We ran r2SCAN on a nitrogen substitutional on oxygen in Hf3OZr (space group Pm-3m) (12.5% N) and found that its mean density of states in a window of roughly ±0.4 eV centred on E_F is 0.690 states/eV per atom. We ran r2SCAN+rVV10 on MnPSe4 (space group C2/m) and found that its mean density of states in a window of roughly ±0.4 eV centred on E_F is 0.287 states/eV per atom, its spin polarisation of the electronic states near the Fermi level is 13.51 % and its highest spin moment of any atom is 3.122 μ_B. When PtS4Se2Ta2 (space group C2/m) is calculated with r2SCAN+rVV10, the mean density of states in a window of roughly ±0.4 eV centred on E_F is 0.139 states/eV per atom. When C2Hf2NZr (space group P3m1) is calculated with BEEF-vdW, the mean density of states in a window of roughly ±0.4 eV centred on E_F is 0.169 states/eV per atom. When a nickel substitutional on cobalt (3-fold site) in AgCo (space group P-3m1) (6.25% Ni) is calculated with PBEsol, the mean density of states in a window of roughly ±0.4 eV centred on E_F is 0.943 states/eV per atom, the spin polarisation of the electronic states near the Fermi level is -65.55 %, the net spin magnetization integrated over the cell is 24.92 μ_B and the highest spin moment of any atom is 1.741 μ_B. We ran PBEsol on a neutral scandium vacancy in Al3Cu2HfNiSc2 (space group Cm) (27-atom cell) and found that its mean density of states in a window of roughly ±0.4 eV centred on E_F is 0.623 states/eV per atom. When Au5GaSn4 (space group P1) is calculated with r2SCAN+rVV10, the mean density of states in a window of roughly ±0.4 eV centred on E_F is 0.383 states/eV per atom. When a neutral antimony-on-scandium antisite (next to 3 S and 3 Sb) in S3SbSc4 (space group P63/mmc) (48-atom cell) is calculated with PBEsol, the mean density of states in a window of roughly ±0.4 eV centred on E_F is 0.469 states/eV per atom. When BaCu4Pb3Te8 (space group I4mm) is calculated with HSE06, the mean density of states in a window of roughly ±0.4 eV centred on E_F is 0.151 states/eV per atom. When AuGaSc (space group P31m) is calculated with HSE06, the mean density of states in a window of roughly ±0.4 eV centred on E_F is 0.224 states/eV per atom. When lanthanum monosilicide (LaSi) (space group P21/m) is calculated with v2-sregTM, the mean density of states in a window of roughly ±0.4 eV centred on E_F is 0.803 states/eV per atom. When Pd substituting for Cu in RuIrCuAl (space group P4mm) (1 in 8) is calculated with HSE06, the mean density of states in a window of roughly ±0.4 eV centred on E_F is 0.477 states/eV per atom. We ran HSE06 on a phosphorus substitutional on sulfur in BiCa2S (space group R-3m) (1 in 7) and found that its mean density of states in a window of roughly ±0.4 eV centred on E_F is 0.069 states/eV per atom. We ran r2SCAN-L on GaIn5P2Sb4 (space group P1) and found that its mean density of states in a window of roughly ±0.4 eV centred on E_F is 0.055 states/eV per atom. We ran HSE06 on a germanium substitutional on gallium (site 2 of 3) in Ga5U3 (space group Cmmm) (20% Ge) and found that its mean density of states in a window of roughly ±0.4 eV centred on E_F is 0.726 states/eV per atom. We ran PBEsol on a manganese substitutional on cobalt (site 2 of 4) in Co4Ni3Pt (space group R3m) (6.25% Mn) and found that its mean density of states in a window of roughly ±0.4 eV centred on E_F is 1.229 states/eV per atom, its spin polarisation of the electronic states near the Fermi level is -56.25 %, its net spin magnetization integrated over the cell is 36.94 μ_B and its highest spin moment of any atom is 2.826 μ_B.